First-principles data

r2SCAN+rVV10 run on α-cristobalite SiO2(101) with a single-silanol density of 4.9 nm⁻², band of the skeletal bend at C bonded to O and Ru (mixed with the skeletal bend at Ru bonded to seven C and O; antisymmetric Ru-C stretch of C bonded to O and Ru; the 2nd highest in wavenumber of 3 such; one mode per cell) at the reacting site before the step O-Ru(C5H5)(CO)2* + H2O → O-Ru(OH)(CO)2* + CpH (earlier: RuCpEt(CO)2 binds at O-H and loses Et as C2H6), 1.6 nm² cell (remark: such values missed their lab check in r2SCAN+rVV10) finished: harmonic vibrational frequency = 532 cm⁻¹, harmonic band position after H → D exchange = 531 cm⁻¹
rev-vdW-DF2 run on bare Ru(0001), band of the antisymmetric Ti-Cl stretch of Cl bonded to Ru and Ti (one mode per cell) at the reacting site after the step TiCl3* → TiCl2* + Cl* (earlier: TiCl4 dissociates at its bond to Cl), 1.0 nm² cell (remark: such values missed their lab check in r2SCAN+rVV10; the product may have lower forms) finished: harmonic vibrational frequency = 373 cm⁻¹